Crystal; System; Method; Remark; Lowest stable charge [e]
monoclinic hafnium oxide; substitutional lutetium impurity at the hafnium site complexed with lithium at an interstitial site; HSE06; "some electrons of Lu_Hf–Li_i(-2) may be the host's own; shallow levels aren't counted"; -2